DFT results

In experiments on GaP (zincblende, F-43m) at ambient pressure, the band gap is 2.25 eV (indirect). We ran PBE on GaP in R-3m (at 12 GPa) and found that its theoretical bandgap energy is 0.58 eV. Experimentally, unstrained BiTi3 (phase not stated) has a band gap of 0 eV (a metal, no gap). When hexagonal BiTi₃ in P6₃/mmc, No. 194 (-1% biaxial strain in the (0001) plane) is calculated with AM05, the theoretical bandgap energy is 0.00 eV.